Simulation summary

gaseous Si(GeH3)(NMe2)3 (name: tris(dimethylamino)(germyl)silane) was studied in ωB97X-D3(BJ), where its zero-point vibrational energy equals 7.459 eV.
gaseous V(O)H2 (name: dihydridooxovanadium) was studied in G0W0@ωB97X-D3(BJ)//ωB97X-D3(BJ) (remark: not checked against measurements), where its electron binding energy of occupied level 7, numbered downward from the highest with degenerate levels taken together equals 13.3 eV and its electron binding energy of occupied level 8, numbered downward from the highest with degenerate levels taken together equals 28.4 eV.
A Ga atom (bonded to 5 O at 1.87 to 2.02 Å) in amorphous phase of In-Ga-Zn-O with 1:3:2 cation stoichiometry (undefected host, quenched structure no. 8) was studied in HSE06 on r2SCAN geometries (remark: such values missed their lab check; a learned potential made the glass), where its C_Q (e²qQ/h) of ⁷¹Ga equals 10.2 MHz.
Within ωB97M-V/SMD//B3LYP-D4 with no outer waters and a literature proton hydration energy, [Co(C$_2$H$_3$N$_3$)$_2$(H$_2$O)$_4$]2+ = [Co(C$_2$H$_2$N$_3$)(C$_2$H$_3$N$_3$)(H$_2$O)$_4$]+ + H+ (aqueous) (ligand, in any protonation state: 1,2,4-triazole) (remark: this method missed its lab check; the method's mean absolute error on like measurements is 4.1 log units) is found to have an acid ionization constant (pK_a) at 25 °C of 4.9 and a ΔG° of reaction at 25 °C of 27.8 kJ mol⁻¹.